## a-InGaZnO4 (cooling rate 3 K/ps), In atom (neighbours O at 2.16, 2.20, 2.22, 2.23, 2.39 and 2.42 Å; nearest metal Ga at 3.15 Å; 2.05 Å from the defect) at an O vacancy (charge +1; the missing O was bonded to 1 In, 1 Ga and 1 Zn; nearest metals Ga at 1.9 Å, In at 2.1 Å, Zn at 2.2 Å, Ga at 3.6 Å and Ga at 3.7 Å)
LAK on r²SCAN geometries results
remark: not checked against measurements; a learned potential made the glass; the isotropic part lacks core polarization; this form is never the stable one in HSE06
isotropic ¹¹⁵In HFCC: 198 MHz
¹¹⁵In HFCC (smallest-magnitude principal component): 188 MHz
principal value of A(¹¹⁵In) with the second-largest magnitude: 188 MHz
principal value of A(¹¹⁵In) with the largest magnitude: 219 MHz